Calculated properties

With revPBE, we obtain for orthorhombic molybdenum tetraboride (110) (space group No. 71) (12.6 Å thick film) (remark: doubtful: it includes the strain energy of another functional's geometry) a γ_surf of 1.8 J/m2.
Calculations on trigonal PdNiBiSb (11-20) (space group No. 156) (6.2 Å thick film) with PET-OMat-S (machine-learned potential) yield a γ_surf of 0.7 J/m2.